DFT results

We ran PBE on Mg2Zn5O7 (space group R3m) and found that its heat of formation is -1.78 eV/atom.
When Re3MoS5Se3 (space group Pm) is calculated with PBE+D3(BJ), the heat of formation is -0.48 eV/atom.
We ran PBE on T2-phase sodium niobate and found that its heat of formation is -2.51 eV/atom. In the lab, NaNbO3 (orthorhombic, Pbcm) shows a formation enthalpy of -1287 kJ/mol (298 K).
We ran PET-OMAD-S (machine-learned potential) on S₃SeWZr (space group P3m1) (remark: doubtful: it includes the strain energy of another functional's geometry) and found that its heat of formation is -0.96 eV/atom.
When C₃PbSi₃Sn (space group P3m1) is calculated with PET-OMAD-S (machine-learned potential), the heat of formation is 0.41 eV/atom.
We ran PBE+U on Eu₂Hg₃Nd₃ (space group P6₃/mcm) and found that its heat of formation is -0.29 eV/atom.
We ran PBE on LaGaGe (space group P-6m2) and found that its heat of formation is -0.74 eV/atom.
When HfMoCN (space group R3m) is calculated with PET-MAD-S 1.6 (machine-learned potential), the heat of formation is -0.90 eV/atom.
When CeCuHSn (space group P3̄m1) is calculated with PBE, the heat of formation is -0.46 eV/atom.
We ran MACE-MPA-0 (machine-learned potential) on CdMg₂O₄Zn (space group Amm2) and found that its heat of formation is -2.02 eV/atom.
We ran PBE on MgGeZn2O4 (space group Cm) and found that its heat of formation is -1.59 eV/atom.
When AgLiS₂ (space group Pnnm) is calculated with PET-OMAD-S (machine-learned potential), the heat of formation is -0.41 eV/atom.
When MoS₂Se₂V (space group P6̄m2) is calculated with PBE+D3(BJ), the heat of formation is -0.84 eV/atom.
We ran r2SCAN on HfO₄V (space group P4̄2₁m) (remark: doubtful: it includes the strain energy of another functional's geometry) and found that its heat of formation is -3.21 eV/atom.
When LaO₈Ta₂Y (space group P2) is calculated with PBEsol, the heat of formation is -3.34 eV/atom.
We ran r2SCAN on TiSi3O8 (space group Cmmm) and found that its heat of formation is -2.96 eV/atom.
We ran PBE on PdPtSbAs (space group P3m1) and found that its heat of formation is -0.34 eV/atom.
When Au₈Ca₃ (space group Im3̄m) is calculated with LDA, the heat of formation is -0.52 eV/atom.
We ran PBEsol on CoCuTa (space group Imma) and found that its heat of formation is -0.05 eV/atom.
When AsGaIn₂Sb₂ (space group Cm) is calculated with PET-MAD-S 1.6 (machine-learned potential), the heat of formation is -0.27 eV/atom.
We ran rev-vdW-DF2 on NbWMo2S8 (space group P3m1) (remark: doubtful: it includes the strain energy of another functional's geometry) and found that its heat of formation is -1.12 eV/atom.
When B₄Ta₂TiV (space group P2/m) is calculated with PBE (remark: doubtful: it includes the strain energy of another functional's geometry), the heat of formation is -0.52 eV/atom.
When one-dimensional long-period superstructure PdCu3 (space group P4/mmm) is calculated with PBEsol (remark: doubtful: it includes the strain energy of another functional's geometry), the heat of formation is -0.08 eV/atom.
We ran r2SCAN on Ta3TiC4 (space group Cmmm) and found that its heat of formation is -0.85 eV/atom.
When B₂C₂Cd₃Pb₃ (space group P6̄m2) is calculated with r2SCAN (remark: doubtful: it includes the strain energy of another functional's geometry), the heat of formation is 1.14 eV/atom.
We ran PET-MAD-S 1.6 (machine-learned potential) on MgS₂ (space group R3̄m) (started as R-3m) and found that its heat of formation is -1.05 eV/atom.
We ran rev-vdW-DF2 on Al2NP (space group P3m1) and found that its heat of formation is -0.79 eV/atom.
We ran PBEsol on Ga5Te3S2 (space group I4/mmm) and found that its heat of formation is -0.27 eV/atom.
When S₄TiZr (space group P4̄m2) is calculated with PBEsol, the heat of formation is -1.19 eV/atom.
We ran rSCAN on NbO₄Ta (space group Cmmm) (remark: doubtful: it includes the strain energy of another functional's geometry) and found that its heat of formation is -2.77 eV/atom.
We ran r2SCAN on Ba₂O₆TiZr (space group Pmm2) and found that its heat of formation is -3.55 eV/atom.
We ran SevenNet-0 (machine-learned potential) on Ge₃O₈Si (space group Imm2) and found that its heat of formation is -1.88 eV/atom.